Simulation summary

| formula | space group | case | method | result |
|---|---|---|---|---|
| Cd3Zn3STe5 | P3m1 | - | HSE | calculated smallest direct gap 1.301 eV |
| Mo2SeS3 | - | sheet | HSE06@PBE | calculated smallest direct gap 2.242 eV |
| trigonal ScIn3Al2N6 | P3m1 | - | mBJ | calculated smallest direct gap 1.750 eV |
| Ca2RuSnO6 | I4/m | on the lattice of Sr2RuSnO6 | GGA-PBEsol | density of states within about 0.2 eV of the Fermi energy 0.468 states/eV per atom; electron spin polarization in an energy window around E_F -99.87 %; largest single-site spin moment (m_max) 1.415 Bohr magnetons |